First-principles data

At the PBEsol level, tetragonal MgSc₂CSn [P4/mmm] shows an elastic stiffness constant C33 of 185.4 GPa, an elastic stiffness constant C44 of 79.79 GPa, a VRH Poisson's ratio of 0.173, a longitudinal wave velocity of the polycrystalline aggregate of 6.723 km/s, a vt (polycrystal) of 4.226 km/s and a Debye characteristic temperature from elastic data of 531.5 K.
According to r²SCAN, hexagonal Ni₃Ta₄ [P6/mmm] has an elastic stiffness constant C33 of 443.6 GPa, an elastic stiffness constant C44 of 98.99 GPa, a VRH Poisson's ratio of 0.262, a longitudinal wave velocity of the polycrystalline aggregate of 5.198 km/s, a vt (polycrystal) of 2.952 km/s and a Debye characteristic temperature from elastic data of 400.2 K.
At the PBEsol level, rhombohedral AlRu₄Hf₃ [R3̄m] shows an elastic stiffness constant C33 of 340.6 GPa, an elastic stiffness constant C44 of 110.6 GPa, a VRH Poisson's ratio of 0.296, a longitudinal wave velocity of the polycrystalline aggregate of 5.248 km/s, a vt (polycrystal) of 2.824 km/s and a Debye characteristic temperature from elastic data of 374.6 K.
According to r²SCAN, trigonal Ru₃Ir₃W₂ [P3̄m1] has an elastic stiffness constant C33 of 724.7 GPa, an elastic stiffness constant C44 of 191.7 GPa, a VRH Poisson's ratio of 0.250, a longitudinal wave velocity of the polycrystalline aggregate of 5.973 km/s, a vt (polycrystal) of 3.449 km/s and a Debye characteristic temperature from elastic data of 470.5 K.
At the CAM-B3LYP level, Cd5SeTe4 [I-4m2] shows an elastic stiffness constant C33 of 57.86 GPa, an elastic stiffness constant C44 of 24.11 GPa, a VRH Poisson's ratio of 0.323, a longitudinal wave velocity of the polycrystalline aggregate of 3.457 km/s, a vt (polycrystal) of 1.768 km/s and a Debye characteristic temperature from elastic data of 181.9 K.
According to PBEsol, tetragonal ZnLi₂SiS₄ [I4̄] has an elastic stiffness constant C33 of 62.49 GPa, an elastic stiffness constant C44 of 32.75 GPa, a VRH Poisson's ratio of 0.308, a longitudinal wave velocity of the polycrystalline aggregate of 5.444 km/s, a vt (polycrystal) of 2.866 km/s and a Debye characteristic temperature from elastic data of 357.2 K.
According to PBEsol, Co4ZnGaN2 [P-6m2] has an elastic stiffness constant C33 of 374.2 GPa, an elastic stiffness constant C44 of 80.88 GPa, a VRH Poisson's ratio of 0.335, a longitudinal wave velocity of the polycrystalline aggregate of 6.037 km/s, a vt (polycrystal) of 3.008 km/s and a Debye characteristic temperature from elastic data of 467.6 K.
At the r²SCAN level, rhombohedral AlFe₄Hf₃ [R3̄m] shows an elastic stiffness constant C33 of 307.5 GPa, an elastic stiffness constant C44 of 115.2 GPa, a VRH Poisson's ratio of 0.264, a longitudinal wave velocity of the polycrystalline aggregate of 5.331 km/s, a vt (polycrystal) of 3.018 km/s and a Debye characteristic temperature from elastic data of 412.2 K.
At the PBEsol level, Ti2Cu2GeSiSb2 [P-4m2] shows an elastic stiffness constant C33 of 120.0 GPa, an elastic stiffness constant C44 of 60.66 GPa, a VRH Poisson's ratio of 0.303, a longitudinal wave velocity of the polycrystalline aggregate of 5.013 km/s, a vt (polycrystal) of 2.663 km/s and a Debye characteristic temperature from elastic data of 348.9 K.
According to r²SCAN, rhombohedral Rb₃TeO₃F₃ [R3] has an elastic stiffness constant C33 of 42.15 GPa, an elastic stiffness constant C44 of 18.67 GPa, a VRH Poisson's ratio of 0.323, a longitudinal wave velocity of the polycrystalline aggregate of 3.578 km/s, a vt (polycrystal) of 1.829 km/s and a Debye characteristic temperature from elastic data of 228.5 K.
According to r²SCAN, tetragonal Ga₃CdCa [I4̄m2] has an elastic stiffness constant C33 of 136.6 GPa, an elastic stiffness constant C44 of 35.64 GPa, a VRH Poisson's ratio of 0.254, a longitudinal wave velocity of the polycrystalline aggregate of 4.267 km/s, a vt (polycrystal) of 2.450 km/s and a Debye characteristic temperature from elastic data of 294.2 K.
At the PBEsol level, ScAuHg [P4/mmm] shows an elastic stiffness constant C33 of 160.7 GPa, an elastic stiffness constant C44 of 45.90 GPa and a VRH Poisson's ratio of 0.361.
At the HSE06 level, rhombohedral W₄C₃ [R3̄m] shows an elastic stiffness constant C33 of 570.3 GPa, an elastic stiffness constant C44 of 145.4 GPa, a VRH Poisson's ratio of 0.309, a longitudinal wave velocity of the polycrystalline aggregate of 5.708 km/s, a vt (polycrystal) of 2.999 km/s and a Debye characteristic temperature from elastic data of 446.1 K.
According to vdW-DF-cx, CsNa2BiSe4 [I-42m] has an elastic stiffness constant C33 of 22.24 GPa, an elastic stiffness constant C44 of 2.66 GPa, a VRH Poisson's ratio of 0.362, a longitudinal wave velocity of the polycrystalline aggregate of 2.540 km/s, a vt (polycrystal) of 1.182 km/s and a Debye characteristic temperature from elastic data of 122.6 K.
According to PBEsol, tetragonal Ga₅NiSc [P4/mmm] has an elastic stiffness constant C33 of 175.9 GPa, an elastic stiffness constant C44 of 39.48 GPa, a VRH Poisson's ratio of 0.286, a longitudinal wave velocity of the polycrystalline aggregate of 4.874 km/s, a vt (polycrystal) of 2.669 km/s and a Debye characteristic temperature from elastic data of 353.5 K.
At the HSE06 level, hexagonal AlNb₂TiC₂ [P6₃/mmc] shows an elastic stiffness constant C33 of 357.0 GPa, an elastic stiffness constant C44 of 161.6 GPa, a VRH Poisson's ratio of 0.219, a longitudinal wave velocity of the polycrystalline aggregate of 8.142 km/s, a vt (polycrystal) of 4.882 km/s and a Debye characteristic temperature from elastic data of 686.2 K.
According to PBEsol, Ba4AsTe2Br [I4/mmm] (on the lattice of Ba4SbTe2Br) has an elastic stiffness constant C33 of 52.51 GPa, an elastic stiffness constant C44 of 11.11 GPa, a VRH Poisson's ratio of 0.244, a longitudinal wave velocity of the polycrystalline aggregate of 3.103 km/s, a vt (polycrystal) of 1.806 km/s and a Debye characteristic temperature from elastic data of 172.8 K.
According to rev-vdW-DF2, trigonal WZrSe₂Te₂ [P3̄m1] has an elastic stiffness constant C33 of 47.17 GPa, an elastic stiffness constant C44 of 22.82 GPa and a VRH Poisson's ratio of 0.235.
At the SOGGA11 level, SrRu2Se6 [P-31m] shows an elastic stiffness constant C33 of 104.3 GPa, an elastic stiffness constant C44 of 42.26 GPa, a VRH Poisson's ratio of 0.306, a longitudinal wave velocity of the polycrystalline aggregate of 4.405 km/s, a vt (polycrystal) of 2.327 km/s and a Debye characteristic temperature from elastic data of 275.6 K.
According to r²SCAN+D3(BJ), trigonal HgB₂C₈N₈ [P3̄m1] (same cell size and shape as ZnB₂C₈N₈) has an elastic stiffness constant C33 of 54.24 GPa, an elastic stiffness constant C44 of 9.80 GPa and a VRH Poisson's ratio of 0.419.
According to r²SCAN, La4ZrN5 [I4/m] has an elastic stiffness constant C33 of 227.3 GPa, an elastic stiffness constant C44 of 76.50 GPa, a VRH Poisson's ratio of 0.270, a longitudinal wave velocity of the polycrystalline aggregate of 5.897 km/s, a vt (polycrystal) of 3.309 km/s and a Debye characteristic temperature from elastic data of 426.5 K.
At the r²SCAN level, tetragonal Cu₂Pt₅Zr [I4/mmm] shows an elastic stiffness constant C33 of 260.3 GPa, an elastic stiffness constant C44 of 117.3 GPa, a VRH Poisson's ratio of 0.337, a longitudinal wave velocity of the polycrystalline aggregate of 4.470 km/s, a vt (polycrystal) of 2.218 km/s and a Debye characteristic temperature from elastic data of 301.4 K.
At the r²SCAN level, trigonal InScPo₂ [P3̄m1] shows an elastic stiffness constant C33 of 57.62 GPa, an elastic stiffness constant C44 of 19.51 GPa, a VRH Poisson's ratio of 0.276, a longitudinal wave velocity of the polycrystalline aggregate of 2.788 km/s, a vt (polycrystal) of 1.550 km/s and a Debye characteristic temperature from elastic data of 159.1 K.
According to rev-vdW-DF2, rhombohedral TiSeHBr [R3m] has an elastic stiffness constant C33 of 42.23 GPa, an elastic stiffness constant C44 of 8.71 GPa, a VRH Poisson's ratio of 0.254 and a directionally averaged hole effective mass (harmonic mean) of 0.996 m0.